Computed values

crystal; space group; case; theory; result
AlN; F-43m; -2% biaxial strain in the (111) plane; vdW-DF-C09; "strain energy E_s 13.15 meV atom⁻¹; avg. in-plane stress (+ = tension) -10.23 GPa"
rutile-type VF2; -; -; PW91; magnetization M 1.00 μB/atom